r2SCAN gives LiSrN (P4_2/mmc) a cell volume per atom of 18.0 Å³ per atom.